With rev-vdW-DF2, we obtain for HMe-amd adsorbed on Cu(111) (HMe-amd: N,N'-dimethylacetamidine) a shortest bond from adsorbate N to surface Cu of 2.06 Å, a longest C-N bond length within the adsorbate of 1.46 Å and a C-C bond length within the adsorbate of 1.51 Å.